First-principles data

* OH-terminated amorphous SiO$_{2}$ (4.1 OH nm⁻²), C atom (in C8H18N2W; bonded to N and 3 C; one of 2 alike) of the adsorbed product of the step O-H* + O-W(NtBu)2(NMe2)* → (O)2W(NtBu)2* + HNMe2 (earlier: W(NtBu)2(NMe2)2 binds at O-H and loses NMe2 as HNMe2), adsorbed at an areal density of 0.69/nm²: r2SCAN on r2SCAN+rVV10 geometries (remark: one small patch, and a learned potential made the glass; the surface is metastable, as it has a lower form; the product may have lower forms) Bader atomic charge q(C) in the electronic ground state 0.43 e, net Bader charge of the core-ionized carbon atom, core-hole charge included -0.69 e, increase in the adsorbate's Bader electron population with the core hole (an overestimate of the charge transfer) 0.12, spread of the C 1s initial-state shifts across like atoms (highest minus lowest) 0.31 eV
* amorphous InGaZnO4 (cooled at 270 K/ps), In atom (with a share of the trapped electrons; neighbours O at 2.16, 2.19 and 2.19 Å; nearest metal In at 2.85 Å; 2.6 Å from the defect) at interstitial H (charge -1; as a hydroxyl; nearest metals Ga at 2.2 Å, In at 2.6 Å, In at 2.6 Å, Zn at 2.9 Å and In at 3.4 Å): LAK on r2SCAN geometries (remark: such values missed their lab check, which had only other elements; a learned potential made the glass; it may ionize in a larger cell; metals trap two of the electrons, and in HSE06 such forms are almost never as stable as charge +1) C_Q (e²qQ/h) of ¹¹⁵In 260 MHz, quadrupole asymmetry parameter η 0.54